DFT results

With r2SCAN+rVV10, we obtain for a neutral Se vacancy in TaMo3Se2S6 [Pmm2] (Se-rich) a formation energy E_f of 3.03 eV.
With r²SCAN, we obtain for hexagonal Ni2NbLaSi2 (0001) [P-6m2] (spin polarisation off) a surface energy per unit area of 1.53 J m⁻².
Calculations on a dilute As impurity in monoclinic NiCoSi2 [P21] with r²SCAN yield an As solution enthalpy of 1.46 eV, a solution enthalpy ΔH_sol of As at the solid solubility limit of 1.63 eV, a change in supercell volume due to one As atom of 4.1 Å³ and an enthalpy of solution at saturation relative to that from the pure element of 0.17 eV.
Calculations on trigonal Tc3V2Ti [P-3m1] with r²SCAN yield a V/N of 14.0 Å^3/atom.
With HSE06, we obtain for triclinic AlGa8Be6Si6B3N24 [P1] a net magnetization of 0.00 μB/atom.
With r²SCAN, we obtain for Ba7I2F12 [I4/mmm] a net magnetization of 0.00 μB/atom.
Calculations on the H interstitial in orthorhombic AsP [Pnnm] with the study of a defect (r2SCAN+rVV10, against HSE06's band edges) yield a formation energy of the defect with the Fermi level at mid-gap, under growth conditions that favour it of 1.07 eV.
With HSE06, we obtain for monoclinic AlGaLu2O6 [P21/c] a computed minimum vertical gap between the valence and conduction bands of 6.70 eV, a volumetric mass density of 8.74 g/cm³ and an energy relative to the most stable decomposition products of 39 meV atom⁻¹.
With HSE06, we obtain for tetragonal InZn2LiTe4 [I-4] a computed energy gap of 1.85 eV.
With r²SCAN, we obtain for monoclinic Na2Si4O9 [C2/m] a weighted surface energy of the Wulff shape of 0.33 J m⁻², a proportion of the equilibrium particle surface occupied by the dominant facet type of 58 %, an ECS flatness of 1.94, a crystal elongation from the Wulff construction of 3.03, a sphericity of the Wulff shape of 0.64 and a 5 nm particle formation energy of -2.757 eV per atom.
Calculations on RhCuGa2 [P4222] with r2SCAN+rVV10 yield a volumetric mass density of 9.54 g/cm³, an energy relative to the most stable decomposition products of 50 meV atom⁻¹, a crystal binding energy relative to isolated atoms of 4.44 eV per atom and a density of states at the Fermi energy of 0.09 per eV per atom.
Calculations on Ca3Pb2As2Se2 [P-3m1] with r2SCAN+rVV10 yield a V/N of 27.3 Å^3/atom.
Calculations on tetragonal Nb5HfGe6Sb5Te [P4mm] with r²SCAN yield a bulk modulus B of 118 GPa.
Calculations on cubic Al3Ni3Si4 [Im-3m] with r²SCAN yield a bulk modulus B of 149 GPa.
With r²SCAN, we obtain for cubic Pt24Fe7 [Pm-3m] an enthalpy of formation of -0.26 eV per atom.
With r2SCAN+rVV10, we obtain for tetragonal PdCs2I4 (100) [P4/mmm] a surface energy per unit area of 0.18 J m⁻².
Calculations on orthorhombic Sn3PtPb2O12 [Cmmm] with r2SCAN+rVV10 yield a net magnetization of 0.00 μB/atom.
With r²SCAN, we obtain for NiCr3Ru4(BO3)8 [P-1] (remark: the magnetic order is undecided) a maximum local magnetic moment of 2.44 μ_B, a magnetization of 0.00 T, an absolute value of the spin polarization at EF of 100 % and an energetic preference for ferromagnetism over the lowest-lying alternative ordering of -14 meV per magnetic atom.
Calculations on α-Ga2O3 [R-3c] (ion: Cu, by: interstitial, directions: 1) with a search for hops corrected in HSE06 (with a learned potential, which alone relaxed some or all structures) yield a HSE06 migration barrier of interstitial Cu along the lowest-energy path of 1.89 eV.
Calculations on monoclinic PtIrGe2 [P21/m] with r²SCAN yield a bulk modulus B of 180 GPa.
With r²SCAN, we obtain for monoclinic Hf2Rb2O5 [C2/m] a net magnetization of 0.00 μB/atom.
With r²SCAN, we obtain for CaLaTaO4F2 [P-1] a computed energy gap of 4.78 eV.
Calculations on monoclinic BeSi4O9 [C2] with a search for surface states (r2SCAN) yield a computed intrusion of empty surface bands into the bulk gap of 0.11 eV, a computed extent of occupied surface states into the band gap of 0.03 eV and a computed combined extension of occupied and unoccupied surface states into the gap of 0.14 eV.
Calculations on orthorhombic Cd2I2BrCl [Cmc21] with HSE06 yield a net magnetization of 0.00 μB/atom.
Calculations on the (001) surface of Co3Ni2Pt [C2] with r²SCAN yield a work function Φ of 5.08 eV.
Calculations on triclinic Li3As4O12 [P-1] with HSE06 yield a computed energy gap of 1.96 eV.
Calculations on trigonal GdMnHf16C9N36 [P3] with r²SCAN (remark: the magnetic order is undecided) yield a maximum local magnetic moment of 6.88 μ_B, a magnetization of 0.07 T and an energetic preference for ferromagnetism over the lowest-lying alternative ordering of -2 meV per magnetic atom.
With r²SCAN, we obtain for SnSi2O6 [C2] a V/N of 14.0 Å^3/atom.
With r2SCAN+rVV10, we obtain for orthorhombic MgKRbSiTe2Se2 [Cmm2] a V/N of 30.3 Å^3/atom.
With r²SCAN, we obtain for tetragonal TlIrTi2 [I4/mmm] a bulk modulus B of 124 GPa.
With r²SCAN, we obtain for cubic GaY4Se3 [Pm-3m] a shear modulus of 47 GPa and a Young modulus of 117 GPa.
Calculations on rhombohedral ThLa2 [R-3m] (spin polarisation off) with r2SCAN+rVV10 yield a bulk modulus B of 34 GPa.